{"compound": "carbon substituting for oxygen together with added hydrogen near the amorphous Al₂O₃/amorphous In₃GaZn₂O₈ interface", "system": "0.3 Å into the amorphous Al2O3 from interface 1", "method": "HISS", "remark": "one site in one model; a metastable level in HSE06; includes a wider rearrangement of the stack; its depth differs with its charge; the same calculation in HSE06 missed its lab check", "(+4/+3) charge transition level above the VBM of amorphous In₃GaZn₂O₈ [eV]": 2.04}
{"compound": "C on O's site with added H near the interface of amorphous HfO2 on amorphous In3GaZn2O8", "system": "2.5 Å into the amorphous In3GaZn2O8 from interface 1", "method": "TASK", "remark": "one site in one model; a metastable level in HSE06; the glass itself may hold the carrier; includes a wider rearrangement of the stack; the same calculation in HSE06 missed its lab check", "(+2/+1) charge transition level above the VBM of amorphous In₃GaZn₂O₈ [eV]": 1.99}